MACE-MPA-0+D3(BJ) (machine-learned potential) run on CsGdO2 (space group P6_3/mmc, No. 194), +1.5% equibiaxial strain in (0001) finished: mean atomic volume = 19 Å^3/atom
HSE06 run on Ag2Al2STe3 (space group P1) finished: computed energy band gap = 2.1 eV